r2SCAN ΔSCF on r2SCAN+rVV10 geometries run on adsorbate-free β-Ga2O3(010), N atom (bonded to O of the surface) of reacted NF3 (split into NO (with O from the slab, with no bond to the surface) and 3 × F (on Ga)), coverage = 0.73/nm2 (remark: not checked against measurements; the surface is metastable, as it has a lower form; other products may be lower; functionals disagree widely) finished: initial-state term of ΔEB(N 1s) relative to N attached to 3 F in NF3 gas = -0.95 eV